DFT results

r2SCAN+U gives Na2AcPuO6 (#14) a formation energy of -2.61 eV/atom.
r²SCAN predicts that Ba2In4Ga3Sn (#115) has a formation energy of -0.47 eV/atom.
r²SCAN gives SrYAu2Ga4 (#38) a formation energy of -0.64 eV/atom.
r²SCAN predicts that La2Pd4GeSi3 (#115) has a formation energy of -0.92 eV/atom.
r²SCAN gives Sc3RhZn8 (#160) a formation energy of -0.43 eV/atom.
r²SCAN gives Lu2Ge2O7 (P-1) a formation energy of -2.79 eV/atom.
r2SCAN+rVV10 predicts that Rb8OBr3Cl3 (#166) has a formation energy of -1.92 eV/atom.
r²SCAN predicts that Mo4InGaC2 (P-6m2) has a formation energy of -0.07 eV/atom.